formula & symmetry & case & method & remark & distance from the Ir atom to its nearest neighbour, O (charge +3) [Å] & displacement of the Ir atom from the lattice site (charge +3) [Å] & distance from the Ir atom to its nearest neighbour, O (charge +2) [Å] & displacement of the Ir atom from the lattice site (charge +2) [Å] & distance from the Ir atom to its nearest neighbour, O (charge +1) [Å] & displacement of the Ir atom from the lattice site (charge +1) [Å] \\
\hline
alpha-quartz GeO2 & P3121 & Ir on Ge's site & DD-RSH-CAM & this charge state isn't settled & 1.62 & 0.20 & 1.66 & 0.28 & 1.76 & 0.29 \\